Task: estimate the r2SCAN+rVV10 result for a loss peak (mostly the O-H stretch of hydrogen-bonded OH bonded to Si) in the infrared difference spectrum (after less before, reacting groups only, field normal to the surface, 20 cm-1 line width) of the step Hf-O-H* + SiH3(NiPr2) → Hf-O-SiH3* + HNiPr2 (earlier: HfCl4 binds at O-H and loses Cl as HCl, then H2O replaces the grafted group's Cl with OH, releasing HCl (three times)) on SiO2(101) (α-cristobalite, 4.9 single silanols/nm²) (supercell cross-section 1.6 nm²) (remark: such values missed their lab check in r2SCAN+rVV10; the product may have lower forms).
Answer: harm. freq. 3357 cm⁻¹

Q: What does rev-vdW-DF2 give for the band of the bend of GeH bonded to Ge and two Si (2 modes per cell) at the reacting site before the step Cl* + H* → HCl(g) (at the two atoms of one dimer (Ge-Cl and Ge-H)) on Si(001)-2×1 without spectator adsorbates (supercell cross-section 2.4 nm²)?
A: The intensity-weighted band center in the harmonic approximation is 537 cm⁻¹.